Computed values

- mercury zinc sulfide HgZnS2 in I-42d, at p = 4.5 GPa: DFT-HSE06 mean atomic volume 21.4 Å³ per atom
- Ag2KSbSe4 in I-42m: r²SCAN-L mean atomic volume 29.0 Å³ per atom
- CaZn2Si2 in I4/mmm: DFT (LDA) mean atomic volume 17.0 Å³ per atom
- Al5AsSb4 in R3m, at 1 GPa: DFT-r2SCAN mean atomic volume 27.7 Å³ per atom